At the DFT-r2SCAN level, CuBiF4 [R-3m] (at 2.5 GPa) (remark: doubtful) shows a hole mass (harmonic mean over directions) of 6.201 m_e.
At the DFT-PBEsol level, ordered Mg0.25Cd0.5Zn0.25Te [Pm, #6] (at p = 3 GPa) shows a hole mass (harmonic mean over directions) of 0.235 m_e.